C2H6Br2SSe (P21/c) | r²SCAN+rVV10 | hole mass along the b-axis: 5.0 m_0 | m*h,a: 7.4 m_0 | hole effective mass mh* normal to the (001) plane: 12 m_0
NaSF5 (Pnma) | r²SCAN | hole mass along the b-axis: 8.0 m_0 | m*h,a: 9.2 m_0 | hole effective mass along the c axis: 21 m_0
CaHgUBr6 (P-31c) | r²SCAN+rVV10 | effective hole mass parallel to the ab plane: 1.3 m_0 | hole effective mass along the c axis: 1.0 m_0
Cm2MoN4 (Fddd) | r²SCAN | hole effective mass along the c axis: 0.97 m_0 | m*h,a: 1.9 m_0 | hole mass along the b-axis: 9.3 m_0
LiCd2(SeO3)2(OH) (P21/c) | r²SCAN | hole mass along the b-axis: 4.6 m_0 | hole effective mass at 3° from [10−1]: 5.7 m_0 | effective mass of holes at 30° to the bc-plane normal: 9.8 m_0
C24H28N2O6 (P-1) | r²SCAN+rVV10 | hole effective mass at 11° from [10−1]: 14 m_0 | effective mass of holes at 25° to the bc-plane normal: 23 m_0
double perovskite Sm2NiMnO6 | r²SCAN+U | hole effective mass mh* normal to the (001) plane: 1.1 m_0 | hole mass along the b-axis: 1.7 m_0 | m*h,a: 1.8 m_0
GdRuO4 (C2/c) | r²SCAN | effective mass of holes at 17° to the bc-plane normal: 6.7 m_0 | mh* (17° from c): 9.4 m_0 | hole mass along the b-axis: 11 m_0